DFT results

An H atom (of a hydroxyl; nearest O at 0.979 and 2.10 Å; its O has Ga at 1.87 Å (which has 4 O), Zn at 2.06 Å (4 O), Ga at 2.32 Å (6 O)) at an O vacancy holding two H (charge +2; as one H on metal and a hydroxyl; the missing O was bonded to 2 Ga and 1 Zn; nearest metals Ga at 1.7 Å, Zn at 2.0 Å, Ga at 2.5 Å, Zn at 2.9 Å and Ga at 3.1 Å) in amorphous Ga-Zn-O with Ga:Zn = 2:1 was studied in DFT (r2SCAN) (remark: such values missed their lab check, which had only other elements; a learned potential made the glass; includes a lasting rearrangement of the glass), where its quadrupole coupling C_Q of ²H equals 0.254 MHz and its field-gradient asymmetry η equals 0.02.
An H atom (neighbours Ga at 1.67 Å (which has 3 O), Ga at 1.69 Å (3 O); nearest O at 2.78 and 2.79 Å) at an O vacancy holding one H (charge +1; as H on metal; the missing O was bonded to 3 Ga; nearest metals Ga at 1.7 Å, Ga at 1.8 Å, Ga at 2.6 Å, Ga at 3.3 Å and Ga at 3.4 Å) in amorphous Ga-Zn-O with Ga:Zn = 5:1 was studied in HSE06 on r2SCAN geometries (remark: such values missed their lab check, which had only other elements; a learned potential made the glass; includes a lasting rearrangement of the glass), where its quadrupole coupling C_Q of ²H equals 0.083 MHz and its field-gradient asymmetry η equals 0.28.
Within DFT (r2SCAN), an H atom (neighbours In at 1.95 Å (which has 5 O), In at 2.05 Å (5 O), In at 2.19 Å (5 O); nearest O at 2.69 and 2.87 Å) at an O vacancy holding one H (charge +1; as H on metal; the missing O was bonded to 4 In; nearest metals In at 2.0 Å, In at 2.0 Å, In at 2.3 Å, In at 3.6 Å and In at 3.6 Å) in amorphous InGaZnO_x (In/Ga/Zn molar ratio 5/1/3) (remark: such values missed their lab check, which had only other elements; a learned potential made the glass; the sign means little, as η is near 1) is found to have a quadrupole coupling C_Q of ²H of -0.032 MHz and a field-gradient asymmetry η of 0.99.
An H atom (of a hydroxyl; nearest O at 0.997 and 1.64 Å; its O has Zn at 2.01 Å (which has 4 O), Zn at 2.01 Å (4 O), Ga at 2.03 Å (5 O)) at interstitial H (charge +1; as a hydroxyl; nearest metals Zn at 2.3 Å, Zn at 2.4 Å, Ga at 2.5 Å, Zn at 2.6 Å and Ga at 2.7 Å) in amorphous InGaZnO_x (In/Ga/Zn molar ratio 1/3/6) was studied in LAK on r2SCAN geometries (remark: such values missed their lab check, which had only other elements; a learned potential made the glass), where its quadrupole coupling C_Q of ²H equals 0.194 MHz and its field-gradient asymmetry η equals 0.05.